Formula & Case & Theory & Remark & IP [eV] \\
\hline
InGaSe$_{2}$ & two-dimensional (2D) nanosheet & HSE06@PBE & doubtful & 6.43 \\
indium(II) selenide & two-dimensional (2D) nanosheet & DFT (PBEsol) & - & 5.47 \\
WMoSe4 & sheet & HSE06@PBE & - & 5.36 \\
SnSSe & two-dimensional (2D) nanosheet, with the lattice vectors of PtSSe & DFT-LDA & doubtful & 6.11 \\
diarsenic triselenide & two-dimensional (2D) nanosheet & PBE+D3 & - & 5.43 \\
magnesium aluminium hydride & two-dimensional (2D) nanosheet & DFT (PBEsol) & - & 7.73 \\
Nb$_{2}$MoWS$_{8}$ & two-dimensional (2D) nanosheet, strained -0.5% along both in-plane axes & DFT (PBE) & - & 5.89 \\
HgGeTe$_{2}$ & two-dimensional (2D) nanosheet & RPBE & doubtful & 5.21 \\
BiSbSe$_{2}$Te & two-dimensional (2D) nanosheet & HSE06@PBE & - & 5.80 \\
gallium monotelluride & two-dimensional (2D) nanosheet, uniaxially strained by -0.75% along a shortest lattice vector & rSCAN & - & 5.61 \\
WMoS4 & sheet, +1.5% uniaxial strain in its plane, at right angles to a shortest lattice vector & HSE06@PBE & - & 6.00 \\
WS2 & sheet & DFT (PBE) & - & 5.69 \\
SnBi$_{2}$Te$_{4}$ & two-dimensional (2D) nanosheet & r2SCAN+SOC & - & 5.23 \\
PbZnSe$_{2}$ & two-dimensional (2D) nanosheet & DFT (PBE) & doubtful & 6.06 \\
Ge$_{4}$SeS$_{7}$ & two-dimensional (2D) nanosheet, with the lattice vectors of Sn$_{4}$SeS$_{7}$ & DFT (PBEsol) & doubtful & 6.68 \\
MnBi$_{2}$S$_{4}$ & two-dimensional (2D) nanosheet & HSE06 hybrid DFT & - & 6.38 \\
PbSc$_{2}$Te$_{4}$ & two-dimensional (2D) nanosheet & HSEsol & - & 5.72 \\
Sb2Te3 & sheet & r2SCAN meta-GGA & - & 5.18 \\
InTeI & two-dimensional (2D) nanosheet, uniaxial strain of +3% parallel to the shortest primitive vector, no Poisson relaxation & HSE06@PBE & - & 6.79 \\
LiSbSe$_{2}$ & two-dimensional (2D) nanosheet, strained +1% along both in-plane axes & HSE06+D3(BJ) & doubtful: the step to a band edge, which was taken from another method's bands, may not hold here & 4.76 \\
NiClI & two-dimensional (2D) nanosheet, strained +0.5% along both in-plane axes & DFT (PBEsol) & doubtful & 5.89 \\
HfSnSe$_{2}$S$_{2}$ & two-dimensional (2D) nanosheet, uniaxially strained in-plane by +1.6%, normal to a shortest lattice vector, remaining dimensions unchanged & HSE06 hybrid DFT & doubtful & 6.52 \\
BiScSTe$_{2}$ & two-dimensional (2D) nanosheet, strained +2% along both in-plane axes & DFT (PBE) & doubtful & 6.02 \\
VSSe & two-dimensional (2D) nanosheet & PW91 & doubtful & 5.41 \\